* RhMo2Nb2Ta [I4mm], under an applied pressure of 8 GPa: PET-OMAD-S (machine-learned potential) (remark: without LO-TO splitting) highest phonon wavenumber at q = 0 (without LO–TO splitting) 266 cm^-1